When the (1 1 0) face of tetragonal ZrNbMn₂ (P4/mmm, no. 123) (t_film = 4.3 Å) is calculated with PBEsol, the avg. NN distance r_NN is 2.465 angstrom, the distance between the top and bottom atomic planes of the slab is 2.498 angstrom and the minimum nearest-neighbour distance is 2.412 angstrom.

When the (010) surface of Mg2GeSiN4 (Pmn21) (11.4 Å film) is calculated with r2SCAN, the electron affinity χ is 2.12 eV.

When the (0 0 1) face of triclinic Cu₃Nb₂O₈ (P-1, no. 2) (t_film = 5.8 Å) is calculated with r2SCAN (remark: not the ground state), the electron affinity χ is 6.11 eV.

When the (1 1 0) face of Heusler YCu₂In (t_film = 9.2 Å) is calculated with r2SCAN+SOC (remark: doubtful: the cells may differ in a second way, such as a distortion that only some of them made, so their differences needn't come from the stated change), the work function Φ is 3.85 eV.

When the (0 1 0) face of orthorhombic V₅Si (Cmmm, no. 65) (t_film = 12.2 Å) is calculated with MACE-MPA-0 (machine-learned potential), the surface energy γ is 2.86 J/m^2.

We ran PET-OMAD-S (machine-learned potential) on In2Au4BiSb (Amm2) and found that its formation energy from the elements is -0.12 eV atom⁻¹.

We ran PBEsol on the (0 1 0) face of triclinic Pb₂CdS₂Se (P1, no. 1) (t_film = 8.4 Å) and found that its surface energy γ is 0.29 J/m^2.

We ran r2SCAN on an Ir_W center in hexagonal WAl₅ (P6₃22, no. 182) (substitution level 1/8) and found that its electronic density of states near the Fermi level (within about 0.4 eV) is 0.214 states/eV per atom.